DFT results

With DFT (PBE), we obtain for In2NAs (R3m) (-3% biaxial strain in the (0001) plane) a density of electronic states g(E) within roughly 0.2 eV on either side of the Fermi level of 0.219 states/eV per atom, a ΔE vs. the undeformed cell of 16.48 meV per atom and a mean in-plane normal stress in the tension-positive convention of -4.047 GPa.